Computed values

CsNaOsO4 (I-4) by WC → wavenumber of the lowest-lying optical phonon at the Brillouin zone centre (negative if imaginary) 73.51 1/cm
tetragonal CaZnAsF (No. 129) by DFT (r2SCAN) → wavenumber of the lowest-lying optical phonon at the Brillouin zone centre (negative if imaginary) 78.86 1/cm, directionally averaged lattice thermal conductivity κL at 300 K 3.764 W/(m·K), lattice thermal conductivity perpendicular to the c axis at 300 K 4.407 W/(m·K), isotopically pure lattice thermal conductivity κ_pure at 300 K, averaged over x, y and z 3.795 W/(m·K)
trigonal InGaTe (No. 156), -1% [0001] uniaxial strain by DFT (r2SCAN) → wavenumber of the lowest-lying optical phonon at the Brillouin zone centre (negative if imaginary) 65.63 1/cm
cubic antiperovskite Ca3AuN by SOGGA → wavenumber of the lowest-lying optical phonon at the Brillouin zone centre (negative if imaginary) 72.91 1/cm
Ga7As3Sb4 (R3m) by PET-MAD-S 1.6+D3(BJ) (machine-learned potential) → wavenumber of the lowest-lying optical phonon at the Brillouin zone centre (negative if imaginary) 30.14 1/cm, directionally averaged lattice thermal conductivity κL at 300 K 19.92 W/(m·K), lattice thermal conductivity perpendicular to the c axis at 300 K 21.94 W/(m·K), lattice contribution to the c-axis thermal conductivity at 300 K 15.88 W/(m·K), isotopically pure lattice thermal conductivity κ_pure at 300 K, averaged over x, y and z 20.29 W/(m·K)
NiAs-type magnesium selenide (No. 194) by DFT (PBEsol) → wavenumber of the lowest-lying optical phonon at the Brillouin zone centre (negative if imaginary) 125.8 1/cm, directionally averaged lattice thermal conductivity κL at 300 K 5.009 W/(m·K), lattice thermal conductivity perpendicular to the c axis at 300 K 4.364 W/(m·K), lattice contribution to the c-axis thermal conductivity at 300 K 6.299 W/(m·K), isotopically pure lattice thermal conductivity κ_pure at 300 K, averaged over x, y and z 5.166 W/(m·K)
cubic Zr3MnO (No. 221) by PET-OMat-S (machine-learned potential) → wavenumber of the lowest-lying optical phonon at the Brillouin zone centre (negative if imaginary) 139.7 1/cm
orthorhombic MnCoRhSn (No. 47) by MACE-MPA-0 (machine-learned potential) → wavenumber of the lowest-lying optical phonon at the Brillouin zone centre (negative if imaginary) 118.9 1/cm
AlZrTa (Cmme) by DFT (PBEsol) → wavenumber of the lowest-lying optical phonon at the Brillouin zone centre (negative if imaginary) 28.87 1/cm
monoclinic LaCuSnS3 (No. 11) by hybrid DFT (HSE06) (remark: doubtful: this method may have relaxed the cell to another structure than the given one) → wavenumber of the lowest-lying optical phonon at the Brillouin zone centre (negative if imaginary) 48.16 1/cm
Ti2CAs (R3m) by DFT (PBEsol) → wavenumber of the lowest-lying optical phonon at the Brillouin zone centre (negative if imaginary) 153.3 1/cm, phonon-limited in-plane resistivity ρab at 300 K 27.57 micro-ohm cm, phonon resistivity ρph parallel to c at T = 300 K 20.88 micro-ohm cm, λ 0.512, average distance an electron travels between collisions at 300 K 4.330 nm
layered hexagonal MgMoN2 by AM05 → wavenumber of the lowest-lying optical phonon at the Brillouin zone centre (negative if imaginary) 122.7 1/cm, average high-frequency dielectric constant 11.36, orientationally averaged refractive index in the long-wavelength limit 3.371
tetragonal Ga2SbS4 (No. 87) by DFT (PBEsol) → wavenumber of the lowest-lying optical phonon at the Brillouin zone centre (negative if imaginary) -31.55 1/cm
rhombohedral Ti3Mo2 (No. 166), under biaxial strain of +1% in the (0001) plane by MACE-MPA-0 (machine-learned potential) → wavenumber of the lowest-lying optical phonon at the Brillouin zone centre (negative if imaginary) 166.5 1/cm
tetragonal Ti2CuGe (No. 123) by N12 → wavenumber of the lowest-lying optical phonon at the Brillouin zone centre (negative if imaginary) 126.6 1/cm
tetragonal CsInS2 (No. 119) by hybrid DFT (HSE06) → wavenumber of the lowest-lying optical phonon at the Brillouin zone centre (negative if imaginary) 55.44 1/cm
cubic TiIr2In (No. 225) by GAM → wavenumber of the lowest-lying optical phonon at the Brillouin zone centre (negative if imaginary) 111.6 1/cm
tetragonal Ti2CO (No. 141) by DFT (PBEsol) → wavenumber of the lowest-lying optical phonon at the Brillouin zone centre (negative if imaginary) 230.3 1/cm, phonon-limited in-plane resistivity ρab at 300 K 13.70 micro-ohm cm, phonon resistivity ρph parallel to c at T = 300 K 54.87 micro-ohm cm, λ 0.597, average distance an electron travels between collisions at 300 K 5.376 nm
cubic Cs2SrCdCl6 (No. 225), under biaxial strain of -1.6% in the (110) plane by DFT (r2SCAN) → wavenumber of the lowest-lying optical phonon at the Brillouin zone centre (negative if imaginary) -35.59 1/cm, average high-frequency dielectric constant 2.751, orientationally averaged refractive index in the long-wavelength limit 1.659
tetragonal MgNi2Al (No. 123), +0.75% [110] uniaxial strain by DFT (r2SCAN) → wavenumber of the lowest-lying optical phonon at the Brillouin zone centre (negative if imaginary) 173.2 1/cm
monoclinic Ag2HgGeS3Te (No. 8), +3% biaxial strain parallel to (001), zero out-of-plane strain by optPBE-vdW → wavenumber of the lowest-lying optical phonon at the Brillouin zone centre (negative if imaginary) 16.61 1/cm
GeCu2O4 (C2/c), +2.4% uniaxial strain along [100], other dimensions held by DFT (r2SCAN) → wavenumber of the lowest-lying optical phonon at the Brillouin zone centre (negative if imaginary) 111.5 1/cm
monoclinic Sr4As2ClBr (No. 10), +2% biaxial strain parallel to (100), zero out-of-plane strain by DFT (r2SCAN) → wavenumber of the lowest-lying optical phonon at the Brillouin zone centre (negative if imaginary) 46.11 1/cm, average high-frequency dielectric constant 4.949, orientationally averaged refractive index in the long-wavelength limit 2.225
Li2SrGeSe2S2 (Fmm2) by DFT (r2SCAN) → wavenumber of the lowest-lying optical phonon at the Brillouin zone centre (negative if imaginary) 85.32 1/cm